DFT results

PBEsol on HSE06 geometries gives aluminum-site magnesium in corundum (alumina) (charge +1, spin 1, about C1 symmetry, nucleus: Al with 6 O at 1.82 to 1.98 Å, 1.87 Å from the atom with the most spin) a ²⁷Al nuclear quadrupole coupling constant (NQCC) of -2.34 MHz and a site spin magnetisation (Voronoi-cell integration) of -0.004 electrons.
PBEsol on HSE06 geometries predicts that a carbon interstitial defect in wurtzite aluminum nitride (P6_3mc, hexagonal) (charge +3, spin 1/2, about C3v symmetry, nucleus: Al with 4 N at 1.87 to 1.92 Å, 3.94 Å from the atom with the most spin, mean of 3 alike) (remark: this charge is never the stable one; a lower, rearranged state exists) has a ²⁷Al nuclear quadrupole coupling constant (NQCC) of 3.85 MHz and a site spin magnetisation (Voronoi-cell integration) of 0.002 electrons.